Computed values

1. a-GaZnO (Ga:Zn = 5:1), O atom (bonded to 3 Ga; 3.78 Å from the defect) at an O vacancy (charge +2; the missing O was bonded to 3 Ga; nearest metals Ga at 2.3 Å, Ga at 2.3 Å, Ga at 2.9 Å, Ga at 3.0 Å and Zn at 3.3 Å): r2SCAN (remark: such values missed their lab check; a learned potential made the glass; includes a lasting rearrangement of the glass) oxygen-17 quadrupolar coupling C_Q 5.44 MHz, asymmetry η<sub>Q</sub> of the quadrupole coupling tensor 0.38
2. diamond (carbon), iron in an interstitial position (Fe<sub>i</sub>), net charge +2 per defect, number density 1 x 10^20/cm^3, scattering by free charge carriers excluded: PBEsol (partly with r²SCAN force constants) + T-matrix and Boltzmann transport (remark: the same calculation in r2SCAN missed its lab check on dopants that give free carriers; from a small supercell, whose images affect the defect strongly) relative decrease in lattice thermal conductivity κ<sub>L</sub> at 300 K 85 %, defect contribution to the thermal resistivity at 300 K 2.4 m K/kW
3. amorphous In-Ga-Zn oxide (In:Ga:Zn = 3:2:1), In atom (neighbours O at 2.01, 2.10, 2.11 and 2.21 Å; H at 1.75 Å; nearest metal In at 3.16 Å; 1.75 Å from the defect) at an O vacancy holding two H (charge 0; as two H on metals; the missing O was bonded to 3 In and 1 Ga; nearest metals In at 2.1 Å, Ga at 2.2 Å, In at 2.4 Å, In at 2.4 Å and Ga at 3.7 Å): LAK on r²SCAN geometries (remark: such values missed their lab check, which had only other elements; a learned potential made the glass) quadrupole coupling constant C_Q of ¹¹⁵In -177 MHz, asymmetry η<sub>Q</sub> of the quadrupole coupling tensor 0.06
4. transition state for H diffusion into Ni/Si-terminated NiSi(010), axes b < a < c, the most weakly bound atom of an adsorbed layer of 10.4 H atoms/nm² (6 per cell), with the others left on the surface, between its most stable site up to 2.15 Å deep and that 2.15 to 4.3 Å deep: rev-vdW-DF2 ν<sub>⊥</sub>(H) (lower of two modes perpendicular to the path, fixed host) 376 1/cm, frequency ν of the stiffer of the two H vibrations perpendicular to the diffusion path, host held fixed 1962 1/cm
5. the reaction RuCl4* → RuCl3* + Cl* on Ru(0001) precovered with 15.7 Zn per nm², 1.02 nm² cell: optB88-vdW//rev-vdW-DF2 (remark: the same calculation in rev-vdW-DF2 missed its lab check on clean surfaces' barriers) forward activation barrier from the adsorbed reactant 0.62 eV, TS energy vs. gas-phase reactant -3.21 eV, change in apparent activation energy relative to the clean surface, both measured from the gas phase 2.56 eV
6. quartz-type germanium dioxide, magnesium-for-germanium substitution (Mg<sub>Ge</sub>), magnetic moment 4 μB in charge state +2 and 3 μB in charge state +1, metastable configuration in charge states +2 and +1: HISS (remark: the same atoms are lower as another defect; such barriers missed their lab check, and real ones can be far lower) E<sub>b</sub>,p (classical, CC diagram, q = +1 before capture) 0.00 eV, Marcus barrier for hole capture in charge state +1 0.00 eV
7. β-Si3N4 (space group P63/m), interstitial Fe, charge +2, 4 unpaired electrons, no free-carrier scattering, 1e20 defects/cm³, averaged over directions: r²SCAN + T-matrix and Boltzmann transport (remark: this method missed its lab check on dopants that give free carriers; the defect's scattering is probably a little low; leaves out scattering by the defect's spin or reorientation; this method makes the pure crystal's conductivity far too high; rough, as an atom is too loosely held to be harmonic) 300 K lattice thermal conductivity with phonon MFPs boundary-limited to 20 nm 22.2 W/mK, 300 K lattice thermal conductivity with phonon MFPs boundary-limited to 100 nm 51.5 W/mK, 300 K lattice thermal conductivity with phonon MFPs boundary-limited to 1000 nm 94.5 W/mK
8. reaction Pt(CH3)3Cp(g) + 16 N2O(g) → Pt(s) + 8 CO2(g) + 7 H2(g) + 16 N2(g): ωB97M(2) with measured sublimation enthalpies (remark: the same calculation in ωB97M-V missed its lab check) reaction enthalpy ΔH at T = 298 K -48.37 eV
9. wet chemical oxidation of the In-P bond in InP (cluster model In(OH)<sub>2</sub>(H<sub>2</sub>O)-PH<sub>2</sub>) by aqueous H<sub>2</sub>O<sub>2</sub>, 4 extra explicit H2O, [etchant] = 1 M, multistep oxidation pathway: ωB97M-V/SMD//B3LYP-D4 (remark: this method missed its lab check; B3LYP-D4 and ωB97M-V disagree, so the saddle may be misplaced; probably too high, as this functional overestimates saddles with a long O-O bond; the metal has fewer neighbors than in many solids, so may react far more easily than its film; the metal may hold too few waters; ωB97M-V's barriers on metals are below measured ones) gas-phase electronic contribution to ΔG‡ at 25 °C 162.8 kJ/mol, ΔΔG‡_solv (continuum model, 25 °C) -24.8 kJ/mol, vibrational zero-point term in the activation Gibbs energy at T = 25 °C -14.9 kJ/mol, thermal contribution to the activation enthalpy (excluding zero-point energy) at 25 °C 4.2 kJ/mol, entropy correction (-TΔS) to the Gibbs activation energy at 25 °C -9.6 kJ/mol
10. α-cristobalite SiO2(101) with 4.9 single silanols per nm², reaction O-Al(iBu)2* → O-AlH(iBu)* + Me2C=CH2 (β-hydride elimination; following O-H* + Al(iBu)3 → O-Al(iBu)2* + isobutane; the grafted Al is bonded to one O and one OH of the surface), 1.63 nm² cell: r²SCAN+rVV10 zero-point correction to the activation barrier -0.16 eV, ZPVE correction to the reaction energy to the separated products -0.21 eV
11. SiH<sub>4</sub> on the Si-terminated (10-12) surface of NbSi<sub>2</sub> precovered with 5.2 I/nm², cell cross-section 1.53 nm^2: optB88-vdW//rev-vdW-DF2 (remark: the same calculation in rev-vdW-DF2 missed its lab check on clean surfaces; the layer rearranges into a higher form than its reference, and a lower one may exist) binding energy to the surface (negative if bound) -0.28 eV
12. aluminum nitride, sulfur–zirconium defect pair (S<sub>N</sub>–Zr<sub>Al</sub>), charge 0, spin 1, about C3v symmetry, nucleus: N with 4 Al at 1.92 to 1.96 Å and 1 Zr at 2.46 Å, 2.46 Å from the atom with the most spin: PBEsol on HSE06 geometries ¹⁴N Fermi contact hyperfine constant -1.22 MHz, ¹⁴N anisotropic hyperfine constant b (A∥ = a + 2b) -0.61 MHz, ¹⁴N nuclear quadrupole coupling constant 0.41 MHz, Voronoi spin population of the atom 0.072 electrons
13. clean aluminum (111) surface, ordered monolayer of the phosphonic acid C4H11O3P (R-PO(OH)2 → RPO3* + H2, R = butyl), packing density 4.15 molecules/nm², 2 per supercell: optB88-vdW on rev-vdW-DF2 geometries (remark: this kind of calculation missed its lab check; such changes were mostly too negative; noisy by about 0.05 eV; a thicker slab binds a little more weakly) work function change upon coating -1.08 eV
14. Al<sub>0.75</sub>Sc<sub>0.25</sub>N in the layered hexagonal phase constrained to stay flat, with As replacing 4.17% of the anions, stress-free, Al<sub>36</sub>Sc<sub>12</sub>N<sub>46</sub>As<sub>2</sub> SQS supercell, one configuration: r²SCAN+rVV10 ECN of As 4.9, average bond length of As 2.327 Å
15. gallium arsenide, iridium-for-gallium substitution (Ir<sub>Ga</sub>), charge 0, spin 1, about Cs symmetry, nucleus: As with 1 Ir at 2.40 Å and 3 Ga at 2.45 to 2.49 Å, 2.4 Å from the atom with the most spin, mean of 2 alike: DD-PBE0 on HSE06 geometries (remark: the ground state is unsure; the isotropic part lacks core polarization) ⁷⁵As isotropic hyperfine coupling constant a<sub>iso</sub> 52.4 MHz, b(⁷⁵As) (anisotropic hf term, A∥ = a + 2b) 15.6 MHz
16. MoCl<sub>4</sub>(a) → MoCl<sub>3</sub>(a) + Cl(a) on Si-terminated Mo<sub>3</sub>Si(110) predosed to a coverage of 5.9 I atoms/nm², cell cross-section 1.35 nm^2: harmonic transition-state theory on RPBE//rev-vdW-DF2 (remark: may be too fast, as any rise to the separated fragments isn't counted) log10(reaction probability per collision from the gas) at 300 °C, site blocking by the layer ignored -22.8
17. NH<sub>2</sub> adsorbed on a hydroxylated MgO(111) surface with a bridging OH density of 13.1 nm⁻², molecularly adsorbed at 1.09 per nm²: r²SCAN+rVV10 substrate deformation energy E<sub>def</sub>,sub 0.08 eV, deformation energy of the adsorbate 0.00 eV, interaction energy of the strained adsorbate and surface in the distortion/interaction analysis -0.39 eV, adsorption energy contribution from nonlocal vdW correlation -0.09 eV, ΔZPE of adsorption 0.07 eV, harmonic wavenumber of the highest-frequency adsorbate mode 3418 1/cm
18. Si(100)-(2×1), with one H on each dimer atom, etch step (*Si)2(*SiH)Si• + Br2(g) → (*Si)2(*SiH)SiBr + Br(g) (the dangling bond taking Br from Br2), 1.18 nm² cell: HSE06-D3(BJ)//r²SCAN+rVV10 with a ωB97M-V cluster correction (remark: not checked against measurements; its electronic state is in doubt) energy required to desorb the volatile reaction product 0.37 eV
19. BH2 adsorbed on Ir(211) precovered with 14.6 F per nm², 1.09 nm² cell: rev-vdW-DF2 (remark: the layer rearranges into a higher form than its reference, and a lower one may exist; the layer has a lower arrangement that the search missed) net atoms-in-molecules (AIM) charge of the adsorbate 0.47 e, work-function difference between the surface with and without the adsorbate -0.35 eV, highest adsorbate normal-mode frequency (harmonic approximation) 2598 1/cm
20. *Mo(NH<sub>2</sub>)(PF<sub>3</sub>)<sub>3</sub> → *Mo(PF<sub>3</sub>)<sub>3</sub> + *NH<sub>2</sub> on β-Mo<sub>2</sub>N(001) (Mo/N-terminated): r²SCAN+rVV10//rev-vdW-DF2 (remark: this method puts whole depositions too far uphill) energy change of the surface reaction, each species adsorbed on its own 0.64 eV
21. rutile (titanium dioxide), ruthenium-for-titanium substitution (Ru<sub>Ti</sub>), charge +2, spin 1, about C2 symmetry, nucleus: O with 3 Ti at 1.93 to 1.99 Å, 3.98 Å from the atom with the most spin, mean of 2 alike: HSE06 isotropic ¹⁷O hyperfine constant A<sub>iso</sub> -0.59 MHz, uniaxial hyperfine constant b of the oxygen-17 nucleus (A∥ = a + 2b) -0.55 MHz, C<sub>Q</sub>(¹⁷O) 1.70 MHz, asymmetry of the EFG tensor 0.81, Voronoi spin population of the atom 0.005 electrons, p-projected spin magnetization within the atom's PAW sphere 0.004 electrons
22. the gas-phase dissociative ionization e⁻ + SiMe3(NMe2) → SiMe3 + NMe2⁺ (rearranged) + 2 e⁻: CCSD(T)//ωB97X-D3(BJ) (remark: not checked against measurements) thermochemical threshold at 0 K 9.86 eV
23. interstitial N atom located within the sheet of suspended monolayer InSe: HSE06 (remark: not checked against measurements) neutral-state formation energy with gaseous N<sub>2</sub> as the reference phase 2.84 eV
24. reaction Mo(N(CH3)2)4* → Mo(N(CH3)2)3* + N(CH3)2* on Mo/Si-terminated tetragonal MoSi2(110): RPBE//rev-vdW-DF2 forward activation barrier from the adsorbed reactant 0.58 eV, TS energy vs. gas-phase reactant -0.03 eV